formula  symmetry  system  theory  remark  result
Rb2AgRhH6  P-3m1  -3% biaxial strain in the (0001) plane  HSE12s  -  calculated minimum vertical band gap 3.473 eV
BaMgPd₂Zn  I-4m2  -  r²SCAN  -  crystallographic density Dx 6.636 g/cc; average nearest-neighbor distance ⟨dNN⟩ 2.792 Å; length of lattice vector a 4.349 Å; lattice parameter c 11.64 Å; avg. NN distance at the Ba site (16 neighbors) 3.507 Å
MgZn₅S₄Se₂  P3m1  -  HSE  -  calculated minimum vertical band gap 2.814 eV
BaSrAuP  F-43m  -  HSE  -  calculated band gap 0.98 eV
Ni4InGe3  Im-3m  on the lattice of Ni4AlGe3  r2SCAN+rVV10  -  density of states within about 0.2 eV of the Fermi energy 0.363 states/eV per atom; max. atomic spin moment ms 0.000 μB
BaAg2AlS4  I222  -  r²SCAN  -  density of states within about 0.2 eV of the Fermi energy 0.362 states/eV per atom
Zn₂GeSiSb₄  I-42m  -  PET-OMat-S (machine-learned potential)  metallic, and in good metals electrons carry most of the heat; the lattice part leaves out scattering by electrons, so may be too high  lowest zone-centre optic mode frequency (negative when imaginary) 49.10 1/cm; isotropic average of the lattice thermal conductivity tensor at 300 K 11.62 W/mK; 300 K lattice thermal conductivity (LTC) transverse to the c axis 12.04 W/mK; κL along the c axis at 300 K 10.76 W/mK; average lattice thermal conductivity of the isotopically pure crystal at 300 K 11.91 W/mK
HfSi₅C₆  R3  -  WC  -  calculated minimum vertical band gap 1.987 eV
CaCu₂Si  P6₃/mmc  -  GGA-PBEsol  without LO-TO splitting  highest optical phonon frequency at Γ 347 1/cm
Ni₂Ag₃  R-3m  constrained to the Pt₂Ag₃ lattice  DFT-LDA  -  total magnetic moment per atom 0.13 μ_B/atom
Sc4S2TeSeH4  C2/m  -  GGA-PBEsol  without LO-TO splitting  highest optical phonon frequency at Γ 1205 1/cm
Cu2CaGeS4  I-42m  -  PBE0  -  calculated minimum vertical band gap 3.249 eV
BaCdOSe  P6₃mc  +1.5% biaxial strain in (0001), no Poisson relaxation  GGA-PBEsol  -  static dielectric constant κ 12.6
Mg₅Se₄Te  R3m  -  PET-OMat-S (machine-learned potential)  -  lowest zone-centre optic mode frequency (negative when imaginary) 28.95 1/cm
CsNa2P  Pmmn  -  r²SCAN  -  mean atomic volume 32.0 Å3/atom
CaAuB  P-6m2  constrained to the CaIrB lattice  r²SCAN  -  c-axis resistivity–mean free path product 51.56 10⁻¹⁶ Ω m²
HfPtPd2  P4/mmm  -  SevenNet-0 (machine-learned potential)  -  lowest zone-centre optic mode frequency (negative when imaginary) 73.71 1/cm
Mo₃Sn  Pm-3n  constrained to the Mo₃Al lattice  HISS  -  calculated band gap 0.00 eV
Mg₂Zn₃SSe₄  R3m  biaxially strained by -1.6% in the (10-10) plane  r²SCAN  -  strain-induced change in total energy 3.933 meV/atom; average in-plane stress (tensile positive) -1.697 GPa
MgCo₂In  Fm-3m  -  DFT-LDA  -  single-crystal elastic constant C44 111.7 GPa; Voigt-Reuss-Hill Poisson ratio ν_VRH 0.270; polycrystalline longitudinal elastic wave velocity vl 5.673 km/s; polycrystalline shear wave velocity 3.186 km/s; ΘD (elastic) 445.2 K
PtF₃  R-3c  -  AM05  -  density of states within about 0.4 eV of the Fermi energy 0.542 states/eV per atom
SrSbO3  R-3  -  GGA-PBEsol  -  formation energy -2.09 eV/atom
InLa₂Zn₃Al₄  P-4m2  -  r2SCAN+SOC  -  mean atomic volume 20.7 Å3/atom
RbPbSbCl6  P312  -  r2SCANh  -  calculated minimum vertical band gap 3.874 eV